Computed values

r2SCAN meta-GGA predicts that MoCr5 in Cmmm has a closest Cr–Cr contact distance of 2.56 Å and a NN Mo–Cr separation of 2.59 Å.